Al2AsSb (space group P3m1, trigonal) / PBE+D3 / average volume per atom 26.7 A^3/atom
VTaC2 (space group P-6m2, hexagonal) / SevenNet-l3i5 (machine-learned potential) / average volume per atom 12.2 A^3/atom
NbTaRuCo5 (space group Pmm2), at 2.5 GPa / PET-MAD-S 1.6 (machine-learned potential) / average volume per atom 12.1 A^3/atom
pyrite-type CdS2 (space group Pa-3, cubic), +2% uniaxial strain parallel to [111] / DFT-PBEsol / average volume per atom 20.8 A^3/atom